Simulation summary

With r²SCAN, we obtain for the Sr_Hf–Vac_O complex in HZO (Pc) (an ordered alloy, in its lowest form at each charge) (remark: not checked against measurements) a defect relaxation volume for q = 0 of 9.3 Å3, a dE_f/dε for biaxial strain in the (001) plane, tension positive, q = 0 of -113 meV/% and a strain derivative of the defect formation energy under uniaxial tension along [100], charge state 0 of -60 meV/%.
Calculations on Ta on Ti's site next to a vacancy of Ti in α-Ti (P63/mmc) (in the lowest form on its migration path) with r²SCAN (remark: a rival form or path lies close; the same calculation in PBEsol missed its lab check) yield a relaxation volume of -5.8 Å3.
Calculations on the Si_B–Si_B complex in cubic boron arsenide (F4̄3m) (in its lowest form at each charge) with r²SCAN (remark: the pair may not be bound; not checked against measurements) yield a relaxation volume in charge state +2 with the Fermi level at the valence band maximum of 28.7 Å3, a defect relaxation volume in charge state +2 at EF = E_CBM of 26.5 Å3, a (dE_f/dε_∥)_min over orientations, (001) biaxial strain, tension positive, q = +2, EF = E_VBM of -392 meV/%, a max. slope of formation energy vs. (001) biaxial tensile strain across orientational variants of the defect, q = +2, EF = VBM of -380 meV/%, a strain derivative of the defect formation energy for uniaxial stress along [110] (tensile strain positive), charge state +2, EF at the VBM, minimum over defect orientations of -195 meV/% and a formation energy change per unit tensile strain under [110] uniaxial stress, highest value over orientations, q = +2, EF at the valence band maximum of -179 meV/%.
Calculations on the Fe_Ga–Zr_Ga complex in β-gallium(III) oxide (in its lowest form at each charge) with r²SCAN (remark: not checked against measurements) yield a relaxation volume in charge state +1 with the Fermi level at the valence band maximum of 10.2 Å3 and a defect relaxation volume in charge state +1 at EF = E_CBM of 17.4 Å3.